r²SCAN run on MnRu₃Ge₆ [#27] finished: ΔEf = -0.20 eV per atom
r²SCAN run on B3O3N [R32] finished: theoretical VBM–CBM gap = 5.03 eV
r²SCAN run on Zr₆AlGe [#8] finished: ΔEf = -0.42 eV per atom
r²SCAN run on S [#85] finished: ε∞ (r2SCAN) = 4.13
r2SCAN+rVV10 run on TiNb₃Se₆ [#182] (remark: the magnetic order is undecided) finished: largest atom-resolved magnetic moment = 0.83 μB, saturation magnetisation μ_0M_s = 0.06 T, magnitude of the spin polarisation of the Fermi-level density of states = 76 %, min(E_non-FM) − EFM = 2 meV per magnetic atom
GGA-PBEsol run on Co2Be [I4/mcm], (111) surface finished: electron work function = 4.70 eV
r2SCAN+rVV10 run on K₂HgTe₂ [#122] finished: atomic volume = 36.3 Å3/atom
r²SCAN run on LiHfPtAl [F-43m], (111) surface finished: specific surface energy = 1.46 J m⁻²
r2SCAN+DMFT at 600 K with J = 1.1 eV and a fixed double counting, paramagnetic run on TiMoMn₂ [#225], j: 1.1, double counting: fixed, bands: r2scan, kelvin: 600 finished: DMFT-calculated electronic gap of the paramagnet = 0.0 eV, correlation-induced mass enhancement calculated with DMFT = 1.26, linear specific-heat coefficient γ (DMFT, per f.u.) = 3.0 mJ/(mol K²), maximum persistent local moment μ_loc (one Cartesian component, paramagnetic DMFT) = 0.12 μB, maximum DMFT instantaneous local moment √⟨m_z²⟩ = 1.99 μB
r²SCAN run on Ba₅GeN₂ [#190] finished: atomic volume = 33.5 Å3/atom
r²SCAN run on Hf2TiNi9 [R-3m] finished: atomic volume = 12.2 Å3/atom
r²SCAN run on Pd₈Te [#139] finished: bulk modulus K = 170 GPa
r2SCAN+U run on InCrO4 [Cmcm] finished: ΔEf = -1.78 eV per atom
r²SCAN run on EuNi₃N₃ [#25] (remark: the magnetic order is undecided) finished: largest atom-resolved magnetic moment = 6.51 μB, saturation magnetisation μ_0M_s = 0.48 T, magnitude of the spin polarisation of the Fermi-level density of states = 72 %
r2SCAN+rVV10 run on GeWTe₃ [#2] finished: atomic volume = 27.7 Å3/atom
r²SCAN run on Ba₂CuSe₃ [#129] finished: mass per unit volume = 5.43 g/cm^3, energy above the lowest-energy combination of other phases = 2 meV per atom, crystal binding energy relative to isolated atoms = 4.26 eV per atom, density of states at the Fermi level = 0.24 per eV per atom